Simulation summary

| Compound | Symmetry | Case | Functional | Remark | Result |
|---|---|---|---|---|---|
| SrAg7Zn5 | C2, monoclinic | - | r2SCAN | - | lattice parameter a 10.67 Å; b-axis lattice constant 9.386 Å; c-axis lattice parameter 5.198 Å |
| ordered Ge0.4Si0.6(110) surface | C2/c, monoclinic | 14.0 Å film, hydrogen-capped | r2SCAN | - | E_vac − E_CBM 3.5 eV |
| CsLaPbF6 | P3 | neutral F vacancy (4-fold site), 27-atom cell | LDA | - | net spin magnetisation per cell 1 μ_B; highest spin moment of any atom 0.550 μ_B |
| TiNiSi2(101) surface | P4/nmm, tetragonal | 9.8 Å film | HSE06 | doubtful: it includes the strain energy of another functional's geometry | specific surface energy 2.1 J/m² |
| FeCo2Ni2(110) surface | I4mm, tetragonal | 5.2 Å film | r2SCAN | - | mean density of states in a window of roughly ±0.2 eV centred on E_F 0.890 states/eV per atom; spin polarization around the Fermi energy -66.55 %; highest spin moment of any atom 3.216 μ_B |
| V2MoPd(110) surface | P4/mmm, tetragonal | 4.3 Å film | HSE06 | - | calculated band gap 0.0 eV |
| CaMg2Cu2(100) surface | I4/mmm, tetragonal | 6.2 Å film | PBEsol | - | specific surface energy 0.9 J/m² |
| Pb4Sn4S2Te5Se | P2/m, monoclinic | - | PET-MAD-S 1.6 (machine-learned potential) | - | formation energy -0.4 eV per atom |
| V3Mo | Cmcm | (110) surface, 14.6 Å film | OFR2 | doubtful: it includes the strain energy of another functional's geometry | specific surface energy 3.0 J/m² |
| MgCd4S3Te2 | I-4m2 | (100) surface, 4.3 Å film | r2SCAN+D3(BJ)-ATM | - | E_vac − E_CBM 3.7 eV |
| Cs2Ba3Cu2Sb2S10 | P-1, triclinic | Br_S center (site 1 of 5), 1 in 20 | r2SCAN+D3(BJ) | - | net spin magnetisation per cell 1 μ_B; highest spin moment of any atom 0.226 μ_B |
| ordered PbS0.5Te0.5 | P1, triclinic | Se_S center (site 2 of 3), 1 in 6 | vdW-DF3-opt2 | doubtful: it includes the strain energy of another functional's geometry | substitutional energy 0.1 eV |
| Ag5Cu3 | Pmm2, orthorhombic | Au_Ag center (next to 7 Ag and 6 Cu), 1 in 20 | r2SCAN | - | mean density of states in a window of roughly ±0.4 eV centred on E_F 0.270 states/eV per atom |
| HfMn | Fd-3m, cubic | Ta_Hf center, 1 in 12 | r2SCAN | doubtful: two programs disagree under PBEsol | highest spin moment of any atom 3.249 μ_B |
| Ni3ZnSi2 | P6/mmm | neutral Zn-on-Si antisite, 36-atom cell | PBEsol | - | mean density of states in a window of roughly ±0.4 eV centred on E_F 0.432 states/eV per atom |
| CaLaAgSe3(010) surface | P21/m, monoclinic | 8.3 Å film | LDA | - | ionization potential (IP) 6.0 eV |